Calculated properties

Formula & Symmetry & Case & Theory & Result \\
\hline
orthorhombic lanthanum vanadite & - & ε$_{biax}$ = +1% in the (001) plane & DFT-PBE & longest distance from O to its first shell of neighbours 2.037 Å; strain normal to the (001) plane -0.954 % \\
BaPbZr2O6 & Amm2 & +1.2% biaxial strain in the (001) plane & DFT-PBEsol & longest distance from O to its first shell of neighbours 2.182 Å; strain normal to the (001) plane -0.905 % \\
SiO2 & Cmce & +1% uniaxial strain along [010] & DFT-PBEsol & longest distance from O to its first shell of neighbours 1.619 Å; mean transverse strain -0.110 % \\
monoclinic La$_{2}$NiSnO$_{6}$ & No. 14 & ε$_{biax}$ = +1% in the (001) plane & DFT-PBE & longest distance from O to its first shell of neighbours 2.152 Å; strain normal to the (001) plane -0.969 % \\
beta′-MoO3 & P21/c & +0.5% biaxial strain in the (001) plane & DFT-PBEsol & longest distance from O to its first shell of neighbours 1.909 Å; strain normal to the (001) plane -0.121 % \\
monoclinic ordered W$_{0.5}$Mo$_{0.5}$O$_{3}$ & No. 11 & ε$_{biax}$ = +2% in the (001) plane & rev-vdW-DF2 & longest distance from O to its first shell of neighbours 2.121 Å; strain normal to the (001) plane -2.874 % \\
monoclinic ordered Ge$_{0.25}$Si$_{0.75}$O$_{2}$ & No. 12 & ε$_{biax}$ = -0.5% in the (100) plane & DFT-PBE & longest distance from O to its first shell of neighbours 1.924 Å; strain normal to the (100) plane 0.474 % \\
orthorhombic PTaO$_{4}$ & No. 65 & - & DFT-PBEsol & longest distance from O to its first shell of neighbours 1.766 Å \\
monoclinic TiMoN$_{2}$O$_{2}$ & No. 12 & ε$_{biax}$ = -1% in the (010) plane & DFT-PBEsol & longest distance from O to its first shell of neighbours 1.908 Å; strain normal to the (010) plane 0.638 % \\
monoclinic EuSrO$_{2}$ & No. 10 & uniaxial strain ε = +2.4% along [001] & DFT-PBE & longest distance from O to its first shell of neighbours 2.618 Å; mean transverse strain -0.544 % \\
orthorhombic GeSi$_{2}$O$_{6}$ & No. 21 & ε$_{biax}$ = -1.5% in the (001) plane & DFT-PBEsol & longest distance from O to its first shell of neighbours 1.728 Å; strain normal to the (001) plane 1.842 % \\
orthorhombic PbAl$_{2}$HfO$_{6}$ & No. 44 & ε$_{biax}$ = -1% in the (010) plane & DFT-PBE & longest distance from O to its first shell of neighbours 2.124 Å; strain normal to the (010) plane 1.046 % \\
triclinic ordered Zr$_{0.25}$Ti$_{0.75}$O$_{2}$ & No. 1 & ε$_{biax}$ = -0.5% in the (001) plane & DFT-PBE & longest distance from O to its first shell of neighbours 2.192 Å; strain normal to the (001) plane 0.546 % \\
sinoite (disilicon dinitride oxide) & - & ε$_{biax}$ = -1.2% in the (010) plane & DFT-PBEsol & longest distance from O to its first shell of neighbours 1.628 Å; strain normal to the (010) plane 0.542 % \\
orthorhombic CsCuO$_{2}$ & No. 63 & ε$_{biax}$ = -0.75% in the (001) plane & DFT-PBEsol & longest distance from O to its first shell of neighbours 1.827 Å; strain normal to the (001) plane 0.189 % \\
orthorhombic lithium gallium oxide (LiGaO$_{2}$) & No. 33 & uniaxial strain ε = -1.5% along [010] & DFT-PBEsol & longest distance from O to its first shell of neighbours 1.979 Å; mean transverse strain 0.430 % \\
monoclinic LaLuY$_{2}$O$_{6}$ & No. 6 & uniaxial strain ε = -1% along [010] & DFT (r2SCAN) & longest distance from O to its first shell of neighbours 3.074 Å; mean transverse strain 0.491 % \\
HfWTi2O8 & Cm & +1.5% uniaxial strain along [010] & DFT (r2SCAN) & longest distance from O to its first shell of neighbours 2.297 Å; mean transverse strain -0.401 % \\
orthorhombic zirconium dioxide (ZrO$_{2}$) & No. 29 & ε$_{biax}$ = +2% in the (001) plane & DFT (r2SCAN) & longest distance from O to its first shell of neighbours 2.352 Å; strain normal to the (001) plane -1.077 % \\
monoclinic Pb$_{3}$SnO$_{4}$ & No. 6 & ε$_{biax}$ = -1% in the (001) plane & rev-vdW-DF2 & longest distance from O to its first shell of neighbours 2.462 Å; strain normal to the (001) plane 0.523 % \\
HfZrO4 & Pc & +0.75% biaxial strain in the (100) plane & DFT-PBE & longest distance from O to its first shell of neighbours 2.310 Å; strain normal to the (100) plane -0.548 % \\
orthorhombic ordered Sn$_{0.5}$Si$_{0.5}$O$_{2}$ & No. 65 & - & DFT-PBE & longest distance from O to its first shell of neighbours 2.297 Å \\
TiO2-II & Pbcn & -1.5% biaxial strain in the (010) plane & DFT-PBE & longest distance from O to its first shell of neighbours 2.130 Å; strain normal to the (010) plane 1.585 % \\
orthorhombic ordered Ba$_{0.5}$Sr$_{0.5}$Zr$_{0.5}$Ti$_{0.5}$O$_{3}$ & No. 25 & uniaxial strain ε = -0.8% along [001] & DFT-PBEsol & longest distance from O to its first shell of neighbours 2.085 Å; mean transverse strain 0.221 % \\
CdZnGeO4 & Imma & +1% biaxial strain in the (010) plane & DFT-PBEsol & longest distance from O to its first shell of neighbours 2.225 Å; strain normal to the (010) plane -1.060 % \\
orthorhombic ordered Sr$_{0.5}$Ca$_{0.5}$TiO$_{3}$ & No. 65 & - & DFT (r2SCAN) & longest distance from O to its first shell of neighbours 1.964 Å \\
monoclinic InGaScAlO$_{6}$ & No. 8 & ε$_{biax}$ = +2.4% in the (001) plane & DFT-PBEsol & longest distance from O to its first shell of neighbours 2.103 Å; strain normal to the (001) plane -1.439 % \\
monoclinic ordered Sn$_{0.25}$Ge$_{0.25}$Si$_{0.5}$O$_{2}$ & No. 5 & ε$_{biax}$ = -1.5% in the (001) plane & DFT-PBE & longest distance from O to its first shell of neighbours 1.757 Å; strain normal to the (001) plane 0.465 % \\
InSc3O6 & Pm & at 2 GPa & DFT (r2SCAN) & longest distance from O to its first shell of neighbours 2.296 Å; change in volume -1.172 % \\
monoclinic sodium nickelate & - & ε$_{biax}$ = -2.4% in the (001) plane & DFT (r2SCAN) & longest distance from O to its first shell of neighbours 1.885 Å; strain normal to the (001) plane 1.573 % \\
TiSiO4 & P2 & -1.5% biaxial strain in the (001) plane & DFT-PBEsol & longest distance from O to its first shell of neighbours 1.812 Å \\
monoclinic GeSiN$_{2}$O & No. 9 & ε$_{biax}$ = +0.5% in the (001) plane & DFT-PBEsol & longest distance from O to its first shell of neighbours 1.771 Å; strain normal to the (001) plane -0.155 % \\